Simulation summary

Crystal	Case	Method	Remark	log10 of the reaction rate per bond in 1/s from the Eyring equation at 80 °C with 1 M etchant
the aqueous cleavage of the Ge-H bond of Ge(SiH3)2F-H (a cluster model of SiGe) by HF	3 further explicit waters, etchant at 1 mol/L, associative path	PBE0-D3(BJ)/SMD//B3LYP-D4	this method missed its lab check; the change with temperature is unreliable; ωB97M-V's barriers for Ge and SiGe are far above those from measured etch rates	-5.5